- Ba3CaSn2O9 (P-3m1), -2% biaxial strain in the (10-10) plane: MACE-MPA-0 (machine-learned potential) cell volume per atom 15.4 Å³ per atom
- Li2CdSiS2Se2 (Cc): r2SCAN cell parameter a 11.23 Å, length of lattice vector b 7.940 Å, cell length c 7.940 Å, density 3.531 g/cm³, average distance from each atom to its closest neighbor 2.296 Å, β (conventional cell) 90.65 degrees
- LaCuO3 (Ama2): PBEsol Voigt–Reuss–Hill shear modulus 53.85 GPa, Young's modulus (Voigt–Reuss–Hill average) 141.2 GPa, Poisson's ratio (Hill) 0.311, longitudinal sound velocity vl (polycrystalline) 5.678 km s⁻¹, vt (polycrystal) 2.971 km s⁻¹, Debye temperature from elastic constants 414.2 K
- PtN2 (Pa-3), -1.5% biaxial strain in the (111) plane, other dimensions held: r2SCAN+rVV10 calculated energy band gap 1.83 eV
- half-Heusler NbIrGe (F-43m): MN15-L (remark: doubtful) hole effective mass (harmonic mean over directions) 0.389 m_e
- Ce4CuIn3 (P4/mmm): PET-OMat-S (machine-learned potential) ΔHf -0.29 eV atom⁻¹
- ordered Sr₀.₅Ca₀.₅Bi₃ (Cmmm), Cmmm-ordered: MACE-MPA-0 (machine-learned potential) Voigt–Reuss–Hill shear modulus 9.97 GPa, Young's modulus (Voigt–Reuss–Hill average) 27.77 GPa, highest zone-center phonon frequency of the computed cell 124.4 cm^-1, E − E(P4/mmm ordering) 0.261 meV/atom, Poisson's ratio (Hill) 0.393, longitudinal sound velocity vl (polycrystalline) 2.522 km s⁻¹
- Mn7Ga (I4/mmm): PBEsol density 8.655 g/cm³, average distance from each atom to its closest neighbor 2.358 Å, cell parameter a 3.830 Å, cell length c 11.89 Å, mean radius of the first coordination shell around the manganese site 2.532 Å